Simulation summary

- Cl on O's site in amorphous InGaZnO4 (cooled at 3 K/ps), at an O site originally bonded to Ga at 1.85 Å, Zn at 1.96 Å, In at 2.16 Å, In at 2.38 Å: HSE06 (relaxed in HSE06) (remark: a learned potential made the glass; not checked against measurements; one site in one model) O vacancy filling energy relative to ½Cl2 (q = 0 empty, q = +1 filled, EF at the CBM, negative if exothermic) -0.54 eV, O vacancy filling energy relative to ½Cl2 (q = +2 empty, q = +1 filled, EF at the CBM, negative if exothermic) -2.25 eV